| Crystal | Space group | System | Method | Remark | Result | experiment |
|---|---|---|---|---|---|---|
| alpha-PbO2-type CaCl2 | - | point defect Na_Ca, 1 of 8 replaced | r²SCANh | doubtful: this method may have relaxed the cell to another structure than the given one | theoretical max. energy gap near EF 5.350 eV; theoretical HOMO-LUMO gap 1.486 eV; largest local spin magnetic moment μ_spin 0.448 μB | undoped CaCl2 (Pnnm): band gap 10.5 eV (single crystal, XPS and quantum yield) |
| rhombohedral CdHg2ZnS4 | #160 | neutral point defect V_S (next to 1 Hg and 3 Zn), 32-atom simulation cell | evGW0@PBEsol | - | theoretical max. energy gap near EF 1.229 eV; theoretical HOMO-LUMO gap 1.229 eV | - |